First-principles data

Formula  Space group  Method  4d-projected electron count per Rh site in the occupied bands  Occupied Rh 4d band center relative to the Fermi level [eV]  5d-projected electron count per Ir site in the occupied bands  Occupied Ir 5d band center relative to the Fermi level [eV]
Rh3Ir2  P21/m  r2SCAN  8.1  -3.25  7.8  -3.80